Calculated properties

Q: What does GGA-PBE give for Li2AgCl3 (lithium silver chloride) in Immm, orthorhombic?
A: The mean electron mass is 0.44 electron masses.

Q: What does WC give for C2HfSi in P3m1, trigonal (constrained to the TiSiC2 lattice)?
A: The mean electron mass is 0.69 electron masses.

Q: What does GGA-PBEsol give for BeS2SeZn2 in P3m1, trigonal?
A: The mean electron mass is 0.18 electron masses.

Q: What does GGA-PBE give for Ge2N4Si in P2_1/m, monoclinic?
A: The mean electron mass is 0.33 electron masses.

Task: estimate the r²SCAN result for Pb2SSe5Sn4 in Cm, monoclinic (remark: doubtful: the gap is so narrow that the bands may be inverted).
Answer: mean electron mass 0.19 electron masses

Q: What does r2SCAN+rVV10 give for orthorhombic perovskite GaO3Y?
A: The mean electron mass is 0.47 electron masses.

Q: What does LAK give for HfO8SiTi2 in Pmmm, orthorhombic (pressurized to 2.5 GPa)?
A: The mean electron mass is 1.08 electron masses.

Q: What does GGA-PBE give for rutile O2Ti in P4_2/mnm, tetragonal (remark: doubtful)?
A: The mean electron mass is 0.86 electron masses.
Measurements on O2Ti (anatase, I41/amd) find an electron mass of 1 m_e (smallest effective mass, slightly oxygen-deficient).

Q: What does PBEsol+D3 give for O4SiSn in P2, monoclinic (ε_[010] = +2%, uniaxial)?
A: The mean electron mass is 0.47 electron masses.

Task: estimate the GGA-PBEsol result for ferroelectric LiNbO3 in R3c (+1.5% biaxial strain in the (11-20) plane) (remark: doubtful).
Answer: mean electron mass 1.25 electron masses

Q: What does GGA-PBE give for GeO6Si2 in C2, monoclinic?
A: The mean electron mass is 0.53 electron masses.

Q: What does DFT-LDA give for InAlO3 in R-3c?
A: The mean electron mass is 0.28 electron masses.

Task: estimate the GFN1-xTB (tight binding) result for C5Si4Sn in P3m1, trigonal.
Answer: mean electron mass 0.75 electron masses

Q: What does LAK give for Hf4SSe7 in Cm, monoclinic ((100) plane strained biaxially by +1.2%) (remark: doubtful)?
A: The mean electron mass is 0.56 electron masses.

Q: What does GLLB-SC give for WMo3Se8 in Pmm2 (+0.75% biaxial strain in the (010) plane) (remark: doubtful)?
A: The mean electron mass is 0.69 electron masses.

Q: What does vdW-DF give for HfZrO4 (hafnium zirconium oxide) in R-3m, rhombohedral?
A: The mean electron mass is 0.94 electron masses.

Task: estimate the DFT-LDA result for WMoTe4 (tungsten molybdenum telluride) in P-6m2, hexagonal.
Answer: mean electron mass 0.40 electron masses

Q: What does r²SCAN give for CdO7Si2Ti in C2, monoclinic (remark: doubtful)?
A: The mean electron mass is 2.38 electron masses.

Task: estimate the GGA-PBE result for an isolated sheet of O3PbSe (biaxial strain ε_∥ = -1.5%) (remark: doubtful).
Answer: mean electron mass 0.92 electron masses

Task: estimate the optB88-vdW result for TaNbO5 (tantalum niobium oxide) in Pm, monoclinic (remark: doubtful).
Answer: mean electron mass 0.68 electron masses

Q: What does GGA-PBE give for C4HfSi3 in P3m1, trigonal (pressurized to 15 GPa) (remark: doubtful)?
A: The mean electron mass is 0.81 electron masses.

Task: estimate the vdW-DF-cx result for Ge3HfO8 in Immm, orthorhombic (constrained to the TiGe3O8 lattice).
Answer: mean electron mass 0.27 electron masses

Task: estimate the GGA-PBEsol result for GeO4Si in C2/m, monoclinic (pressurized to 6 GPa).
Answer: mean electron mass 0.38 electron masses

Q: What does r²SCAN give for La3FeO6 in P3m1?
A: The mean electron mass is 6.71 electron masses.